First-principles data

- cubic BN (F-43m) with Ge at 1.56% of the N positions and a dopant density of 1.3 × 10²¹ /cm³, periodic array of neutral dopants, at the undoped r2SCAN lattice, site symmetry 3m, no spin-orbit coupling: HSE06 on r2SCAN geometries (remark: not checked against measurements; another form is close in energy, and other methods may prefer it) computed mean energy of the second-lowest minority-spin Ge p level in the gap (above the valence band edge) 3.54 eV, computed bottom of the second-lowest minority-spin Ge p level in the gap (above the valence band edge) 3.26 eV, computed top of the second-lowest minority-spin Ge p level in the gap (above the valence band edge) 3.78 eV, filling of the second-lowest minority-spin Ge p level in the gap 0.0 %, share on Ge of the second-lowest minority-spin Ge p level in the gap 36 %